(1̄11)-oriented monoclinic HfO₂ with a hydroxylated surface holding 2.3 terminal OH, 2.3 bridged OH and 2.3 H₂O per square nanometre, C atom (bonded to 3 H and C) of intact adsorbed EtSH, surface coverage 0.76 nm⁻² by r2SCAN on r2SCAN+rVV10 geometries => Q_Bader of C (ground state) 0.01 e, Bader charge of C with the core hole (hole charge included) -1.12 e, number of electrons gained by the adsorbate on core-hole formation from Bader analysis, which overestimates the charge transfer 0.11
bare Pd(111), C atom (bonded to O and Mo, and to Pd of the surface; one of 2 alike) of intact adsorbed Mo(CO)6, coverage 0.95 per nm² by r2SCAN on r2SCAN+rVV10 geometries (remark: at best metastable, as a reacted form is lower) => Q_Bader of C (ground state) 0.85 e, Bader charge of C with the core hole (hole charge included) 0.21 e, number of electrons gained by the adsorbate on core-hole formation from Bader analysis, which overestimates the charge transfer 1.01
bare a-Al₂O₃, C atom (in C3H9Si; bonded to 3 H and Si; one of 3 alike) of reacted SiMe3Cl (split into C3H9Si (on O) and Cl (on Al)), surface coverage 0.90 nm⁻² by r2SCAN on r2SCAN+rVV10 geometries (remark: one small patch, and a learned potential made the glass; other products may be lower) => Q_Bader of C (ground state) -0.79 e, Bader charge of C with the core hole (hole charge included) -1.42 e, number of electrons gained by the adsorbate on core-hole formation from Bader analysis, which overestimates the charge transfer 0.07, range (max − min) of C 1s shifts over like atoms in the initial-state approximation 0.19 eV
clean W(110), C atom (bonded to 3 H and C) of intact adsorbed EtI, surface coverage 0.88 nm⁻² by r2SCAN on r2SCAN+rVV10 geometries (remark: at best metastable, as a reacted form is lower) => Q_Bader of C (ground state) -0.05 e, Bader charge of C with the core hole (hole charge included) -1.12 e, number of electrons gained by the adsorbate on core-hole formation from Bader analysis, which overestimates the charge transfer 0.55
4H-carborundum in P6₃mc, No. 186, Cᵢ-Fᵢ, 4H polytype, charge state -3 by r²SCAN => q_Bader(C) for one atom 3.6 Å from the defect center -2.71 e, q_Bader(C) for one atom 3.7 Å from the defect center -2.74 e, q_Bader(C) for one atom 4.1 Å from the defect center -2.74 e